Calculated properties

At the r²SCAN+rVV10 level, the reaction Si-O + HF → Si-F + H-O of one molecule with one Si-O bond in methylated silica glass (SiCOH) with equal numbers of methyl groups and Si atoms (simulation cell Si₂₂C₂₂O₃₃H₆₆) (one representative site, d(Si–O) = 1.62 Å, ∠Si–O–Si = 150°, attacked Si bound to 3 O + 1 C, leaving O to 2 Si) (remark: barely checked against measurements; the glass is a bond-switching model; probably about 0.2 eV too low, to judge by coupled cluster on molecules) shows a TS energy (relative to the isolated molecule and bare glass) of 0.84 eV and an activation energy relative to the molecule's lowest-energy state next to the bond of 1.36 eV.

According to HSE06 on r²SCAN geometries, a Ga atom (bonded to 5 O; to 4 O without the defect; 3.88 Å from the defect) at an O vacancy (charge +2; the missing O was bonded to 3 In and 1 Ga; nearest metals Ga at 1.9 Å, In at 2.3 Å, In at 2.5 Å, In at 2.5 Å and In at 3.4 Å) in a-InGaO (In:Ga = 3:1) (remark: such values missed their lab check; a learned potential made the glass; includes a lasting rearrangement of the glass) has a gallium-71 quadrupolar coupling C_Q of -26.3 MHz.

According to LC-ωPBE-D3(BJ)/SMD//B3LYP-D4, Si–N bond rupture upon HF attack on the silicon nitride model compound Si(NH₂)₂F-NHSiH₃ in aqueous media (associative alternative to the lowest reaction path identified, at 1 M etchant with 4 more explicit waters) (remark: this method missed its lab check; ωB97M-V's Si-N barriers are far below those from measured etch rates) has a Gibbs free energy of activation ΔG‡ at 25 °C for the greatest climb from the reactants or any previously reached minimum of 69.3 kJ mol⁻¹.

According to PBEsol at r²SCAN's lattice, an interstitial hydrogen atom (Hᵢ) in zircon-type hafnium(IV) silicate (charge +1, C1 symmetry, local vibrational mode: the highest of 4, mainly a stretch of O-H) (remark: rough, as the stretch pulls hard on its neighbours) has a harmonic wavenumber ν̃ of 2806 cm⁻¹.

According to PBEsol on r²SCAN+rVV10 geometries, a freestanding (100)-oriented antipolar Pbca HfO₂ thin film with a thickness of 6 cation layers (reference cell for hkl: 10.0 × 5.2 × 5.0 Å, adsorbate loading per face: 4 H₂O per 26 Å²) (remark: not checked against measurements; some molecules are loosely bound and turn easily; sensitive to the arrangement of H) has an abs(E_vac(top face) − E_vac(bottom face)) of 0.01 eV.

According to RPBE ΔSCF on r²SCAN+rVV10 geometries, an Al atom (bonded to O and 2 C, and to 2 Rh of the surface) of intact adsorbed AlMe2(OiPr) on clean (111) surface of rhodium (coverage 1.01 × 10¹⁴ cm⁻²) (remark: not checked against measurements; partly dissociated, with a bond stretched by over 18%; at best metastable, as a reacted form is lower) has a core-level Al 2p3/2 binding-energy shift (relative to Al bonded to O and 2 C in gaseous AlMe2(OiPr), after adding the adsorbate-free surface's work function) of -1.56 eV.

According to LAK + Boltzmann transport with a constant mean free path, trigonal Pt₂HgSe₃ (#164) (at the r2SCAN equilibrium geometry) (remark: not checked against measurements) has a Δρ⊥/ρ0 (orbital, averaged over three axes, Bλ = 100 T·nm) of 11 %, a Δρ⊥/ρ0 (orbital, averaged over three axes, Bλ = 1000 T·nm) of 320 %, an orbital LMR at B × MFP = 100 T nm (mean of three axes) of 3.9 % and an orbital LMR at B × MFP = 1000 T nm (mean of three axes) of 34 %.

At the HSE06 on r²SCAN geometries level, a Ga atom (bonded to 5 O at 1.89 to 2.03 Å) in amorphous In-Ga-Zn-O (In:Ga:Zn = 1:3:2) (quenched, defect-free, sample ID 1) (remark: such values missed their lab check; a learned potential made the glass; the sign means little, as η is near 1) shows a gallium-71 quadrupolar coupling C_Q of 14.2 MHz.